{"compound": "amorphous InGaZnO4 of low density (5.53 g/cm³)", "system": "Ga atom (bonded to 4 O; 3.89 Å from the defect) at interstitial H (charge +1; as a hydroxyl; nearest metals Zn at 2.5 Å, Ga at 2.7 Å, In at 2.8 Å, Zn at 2.9 Å and Zn at 3.0 Å)", "method": "HSE06 on r²SCAN geometries", "remark": "such values missed their lab check; a learned potential made the glass", "quadrupole interaction constant C_Q of the ⁷¹Ga nucleus [MHz]": -19.0}